Calculated properties

- Si2B3O6N (R32, no. 155), wavelength: 1064: at 1064 nm, r²SCAN carried to HSE06's gap by Miller's rule largest effective nonlinear optical coefficient d_eff under phase matching at 1064 nm 2.01 pm/V, NLO FOM d²/n³ (phase-matched, 1064 nm) 0.89 pm²/V², Kurtz–Perry effective NLO coefficient dKP at a fundamental wavelength of 1064 nm 1.52 pm/V, maximum second-order NLO coefficient d with the second harmonic co-polarized with the 1064 nm pump 2.20 pm/V